GGA-PBEsol run on Ti9Nb3Sn3C8As3 in Pm, monoclinic finished: bulk modulus B = 140 GPa